Task: estimate the OFR2 result for TiCoB₂ in P2₁/c (remark: doubtful: it includes the strain energy of another functional's geometry).
Answer: formation enthalpy -0.56 eV per atom

Q: What does MACE-MPA-0 (machine-learned potential) give for Ce₂HfO₆ in P3̄m1?
A: The formation enthalpy is -3.61 eV per atom.

Q: What does r2SCAN meta-GGA give for Co9AuSn2 in P-3m1 (remark: doubtful: it includes the strain energy of another functional's geometry)?
A: The formation enthalpy is 0.17 eV per atom.

Task: estimate the TPSS result for Pb₄SiC₅ in R3m (remark: doubtful: it includes the strain energy of another functional's geometry).
Answer: formation enthalpy 1.55 eV per atom

Q: What does DFT (PBEsol) give for TaMo₆ in Fmmm?
A: The formation enthalpy is -0.04 eV per atom.

Q: What does PET-MAD-S 1.6 (machine-learned potential) give for SrAu4As4 in I4/m?
A: The formation enthalpy is -0.32 eV per atom.

Task: estimate the DFT (PBEsol) result for Ti₂Rh₂In in P4/mbm.
Answer: formation enthalpy -0.64 eV per atom

Task: estimate the DFT (PBEsol) result for ZnCrF₆ in R3̄.
Answer: formation enthalpy -2.39 eV per atom